Simulation summary

Formula; Space group; System; Functional; Remark; Result
Ra2MnS3; Pnma; -; r²SCAN+rVV10; -; bulk modulus 45 GPa
BaTeS3; Pnma; -; derived from AMSET without the carriers' screening of phonons (r²SCAN's bands fitted to HSE06's, with spin-orbit coupling), and from the phonons' Boltzmann equation (r²SCAN+rVV10); -; peak figure of merit with holes at 900 K for the lattice scaled from 300 K 0.77
rock-salt ScSe; -; -; isotropic Eliashberg theory in PBEsol; -; superconducting temperature by isotropic Eliashberg theory 7.2 K
SnAs4O12; Pbcn; gap: HSE06, wavelength: 589, thickness: 500; r²SCAN with spin-orbit coupling, by independent particles and with the shift to HSE06's gap, at 589 nm; -; "refractive index at 589 nm, if that lies below the direct gap with spin-orbit coupling 1.78; birefringence at 589 nm, if that lies below the direct gap with spin-orbit coupling 0.049"
InSI; P2_1/c; (100)-oriented surface; r2SCAN; -; ionization energy 6.7 eV
Zn6Nd2Ge3; P-62m; wavelength: 918, thickness: 10; r²SCAN, for the best-conducting or the mean polarisation; above a zero of ε1 at 0.32 eV that is too damped to count; energy of the lowest plasmon for the best-conducting or the mean polarisation 14.35 eV
TeSe4; Cc; -; rev-vdW-DF2; -; volume 31 Å³ per atom
Sr2Ge3O8; C2/m; -; HSE06; -; calculated band gap 4.7 eV
IrNi3Y4; Pmm2; -; r²SCAN, from the Fermi surface; -; mean plasma frequency 3.61 eV
AgTmTe2; P3m1; -; r2SCAN; -; volume 31 Å³ per atom
MgSb4Se7; P-3m1; -; r²SCAN+rVV10; -; "density 5.62 g/cm³; energy above competing phases 23 meV/atom; cohesive energy 3.11 eV/atom"
Ti2Bi5O12; C2/m; -; r²SCAN, with independent particles; -; "film's extinction coefficient k at 365 nm 0.98; film's refractive index n at 365 nm 2.92"
rutile RhO2; -; -; r2SCAN; the magnetic order is undecided; magnetic moment 0.2 μB per atom
In2Pd8Po; P4/mmm; (001)-oriented surface; r2SCAN; -; work function 4.6 eV
PrAsTe; Pnma; -; r2SCAN; -; lattice thermal conductivity in its best direction at 300 K by the Boltzmann equation in r2SCAN 6.35 W/(m K)
PtGeTe; P2_13; -; r²SCAN+rVV10; -; lattice thermal conductivity in its best direction at 300 K by the Boltzmann equation in r2SCAN 16.50 W/(m K)